Calculated properties

crystal; symmetry; system; method; remark; result
orthorhombic Sr-Ga-Sn compound Sr2Ga3Sn; Fmmm; -; r2SCAN; -; "shear modulus 37 GPa; Young's modulus 89 GPa"
orthorhombic In1 Sb1 Se1; Pnma; (001) slab; r2SCAN; -; ionization energy 5.65 eV
monoclinic copper gallium sulfide Cu2GaS3; Cc; -; Boltzmann equation in r²SCAN; "without scattering by electrons; metallic, and in good metals electrons carry most of the heat; the lattice part leaves out scattering by electrons, so may be too high"; "ratio of the best direction's lattice thermal conductivity to the worst's at 300 K by the Boltzmann equation in r2SCAN 1.16; lattice thermal conductivity in its worst direction at 300 K by the Boltzmann equation in r2SCAN 15.89 W/(m K); mean lattice thermal conductivity in r2SCAN at 300 K 16.88 W/(m K)"
monoclinic indium tantalum oxide InTa3O9; P2_1/m; -; BSE on r²SCAN; -; "linear dichroism of the O K edge 2.37 Mb; depth of the O K edge's first peak under the conduction band by the Bethe-Salpeter equation 0.4 eV"
tetragonal yttrium telluride Y2Te; I4/mmm; -; r²SCAN+rVV10; -; "shear modulus 36 GPa; Young's modulus 92 GPa"
RbAgPS3; P-1; -; r2SCAN; -; "shear modulus 6 GPa; Young's modulus 15 GPa"
RbTl2Sn2; I4/mmm; (110) surface; r²SCAN+rVV10; -; surface energy 0.58 J/m²
monoclinic strontium lead oxide SrPbO2; P2_1/c; (001) slab; r2SCAN; -; surface energy 0.44 J/m²
orthorhombic La-Mg-Ga compound La3Mg2Ga9; Immm; gap: HSE06, wavelength: 248, period: 100, width: 30, height: 150; PBEsol, with independent particles; -; "film's refractive index n at 248 nm 1.16; film's extinction coefficient k at 248 nm 2.76"
tetragonal Be4 Se1 Te3; P-4m2; -; Boltzmann equation in r²SCAN+rVV10; -; "share of the lattice thermal conductivity that is tunnelling between modes at 300 K by the Boltzmann equation in r2SCAN 0.00 %; ratio of the best direction's lattice thermal conductivity to the worst's at 300 K by the Boltzmann equation in r2SCAN 1.42; lattice thermal conductivity in its worst direction at 300 K by the Boltzmann equation in r2SCAN 33.18 W/(m K); mean width of the phonons, as a share of their frequency, at 300 K by the Boltzmann equation in r2SCAN 0.30 %; mean lattice thermal conductivity at 300 K by the Boltzmann equation in r2SCAN 42.36 W/(m K)"
cubic hafnium phosphide HfP; Fm-3m; -; r2SCAN; -; volume 17.8 Å³ per atom
monoclinic Al2 O7 Si2; C2/c; -; derived from AMSET without the carriers' screening of phonons (r²SCAN's bands fitted to HSE06's, with spin-orbit coupling), and from the phonons' Boltzmann equation (r²SCAN); -; peak figure of merit with holes at 600 K for the lattice scaled from 300 K 0.0095
tetragonal Ge1 In2 S1; I-42d; -; HSE06; -; "complexity factor of the electrons in HSE06 0.9; electron mass in HSE06, in the lightest direction 0.05 mₑ; electron mass in HSE06, in the heaviest direction 0.06 mₑ; least vertical distance from the electrons' band to the next, near its edge, in HSE06 1.66 eV; assured complexity factor of the electrons in HSE06 0.9; assured density-of-states mass of the electrons in HSE06 0.05 mₑ"
CdI2-type SiS2; -; temperature: 600, bands: hse06, doping: 19; Boltzmann transport at a constant relaxation time (r²SCAN's bands fitted to HSE06's, with spin-orbit coupling); -; "Seebeck coefficient with 10¹⁹ holes per cm³ at 600 K from the bands alone 576 μV/K; conductivity mass with 10¹⁹ holes per cm³ at 600 K 0.70 mₑ; complexity factor with 10¹⁹ holes per cm³ at 600 K 15.9; peak power factor with holes at 600 K for 10 fs 137.1 μW/(cm K²); peak power factor with holes at 600 K for 10 fs along the best axis 160.9 μW/(cm K²); ratio of the best axis's peak power factor with holes at 600 K to the worst axis's at that doping 1.8"
Fe2Co3Ge; P-3m1; -; r2SCAN; -; "shear modulus 108 GPa; Young's modulus 276 GPa"
orthorhombic Nb-Fe compound Nb8Fe; Fmmm; -; r²SCAN+rVV10, from the Fermi surface; -; mean plasma frequency 4.03 eV